Hf3 N4 Rb1 in No. 187
functional: a learned potential, on slabs that it relaxed and DFT didn't
share of the equilibrium shape on its main form of face, from slabs that a learned potential relaxed and DFT didn't: 57 %
elongation of the equilibrium shape, from slabs that a learned potential relaxed and DFT didn't: 1
sphericity of the equilibrium shape, from slabs that a learned potential relaxed and DFT didn't: 0.76

N3 Na1 Sc4 in No. 166
functional: a learned potential, on slabs that it relaxed and DFT didn't
share of the equilibrium shape on its main form of face, from slabs that a learned potential relaxed and DFT didn't: 45 %
elongation of the equilibrium shape, from slabs that a learned potential relaxed and DFT didn't: 1
sphericity of the equilibrium shape, from slabs that a learned potential relaxed and DFT didn't: 0.80